{"compound": "C4H3ON", "space_group": "P-1", "method": "r²SCAN+rVV10", "magnetization M [μB per atom]": 0.00}
{"compound": "Ac2CoGaO6", "space_group": "Fm-3m", "method": "r²SCAN+U", "wavenumber of the most intense Raman band in the region above 50 cm⁻¹ [cm⁻¹]": 738, "absolute Raman efficiency of the dominant line at wavenumbers greater than 50 cm⁻¹ [10⁻⁹ per cm and steradian]": 210.0, "total Raman dS/dΩ (non-LO modes with ω > 50 cm⁻¹) [10⁻⁹ per cm and steradian]": 583.7, "integrated intensity of the dominant Raman line normalised to the sum over all lines above 50 cm⁻¹ (LO lines excluded) [%]": 36, "frequency of the highest optical mode at q = 0 neglecting LO–TO splitting [cm⁻¹]": 738}